{"formula": "calcium–rhodium neutral-atom pair in isolation", "case": "lowest electronic state found, relative to the separated-atom limit", "xc": "scalar-relativistic ωB97M-V", "remark": "not checked against measurements", "interaction energy (0.25 Å apart) [eV]": 9397.6, "interaction energy (0.3 Å apart) [eV]": 6268.5, "interaction energy (0.35 Å apart) [eV]": 4245.7, "interaction energy (0.4 Å apart) [eV]": 2955.6, "interaction energy (0.45 Å apart) [eV]": 2128.2, "interaction energy (0.5 Å apart) [eV]": 1570.9}
{"formula": "bixbyite In2O3", "sg": "#206", "case": "In-site P, C2 site of the In sublattice, net charge +2", "xc": "DFT-r2SCAN", "distance from P to O (the 2 nearest O) [Å]": 1.55, "stretching force constant between P and O (the 2 nearest O) [eV/Å²]": 26.4, "distance from P to O (the 3rd to 4th nearest O) [Å]": 1.58, "stretching force constant between P and O (the 3rd to 4th nearest O) [eV/Å²]": 20.9, "distance from P to O (the 5th to 6th nearest O) [Å]": 2.84, "stretching force constant between P and O (the 5th to 6th nearest O) [eV/Å²]": -1.8}